Calculated properties

With r2SCAN+rVV10, we obtain for a surface O atom (bonded to 3 Hf, and to Hf of the adsorbate; 2.6 Å below the adsorbate-free surface's top heavy atom) beside the adsorbed product of the step O-H* + O-Hf(NEtMe)3* → (O)2Hf(NEtMe)2* + HNEtMe (earlier: Hf(NEtMe)4 binds at O-H and loses NEtMe as HNEtMe) on a-HfO$_{2}$ (6.7 OH/nm²) (areal coverage of 0.84 per square nanometer) (remark: one small patch, and a learned potential made the glass; the product may have lower forms) a shortest O-Hf bond distance of 2.01 Å, an O-Hf bond length (max) of 2.24 Å and a surface–adsorbate O–Hf bond length of 2.21 Å.